DFT results

When Zr-site Ti paired with Zr-site Hf in monoclinic zirconium oxide in P2₁/c (charge -2, spin 1, about C1 symmetry, nucleus: Zr with 7 O at 1.98 to 2.32 Å, 3.93 Å from the atom with the most spin) is calculated with PBEsol on HSE06 geometries (remark: hardly checked against measurements for such a metal; the isotropic part is numerically unsure by about 3 MHz; the isotropic part lacks core polarization), the isotropic ⁹¹Zr HFCC is 1.80 MHz.

When Hf-site Co in hafnium zirconate (HfZrO₄) in Pc (polar orthorhombic phase, Hf and Zr in alternate (001) planes, charge -2, spin 3/2, about C1 symmetry, nucleus: Zr with 7 O at 1.98 to 2.29 Å, 3.6 Å from the atom with the most spin) is calculated with HSE06 (remark: hardly checked against measurements for such a metal; the isotropic part is numerically unsure by about 3 MHz; the isotropic part lacks core polarization), the isotropic ⁹¹Zr HFCC is -0.55 MHz.

When the O vacancy paired with Zr-site Y in zirconium orthosilicate (ZrSiO₄) in I4₁/amd (charge 0, spin 1/2, about Cs symmetry, nucleus: Zr with 8 O at 2.11 to 2.28 Å, 3.66 Å from the atom with the most spin) is calculated with r2SCAN on HSE06 geometries (remark: this charge is never the stable one; the isotropic part is numerically unsure by about 3 MHz; the isotropic part lacks core polarization; in a test radical the isotropic part was over 25% off the all-electron value), the isotropic ⁹¹Zr HFCC is -15.0 MHz.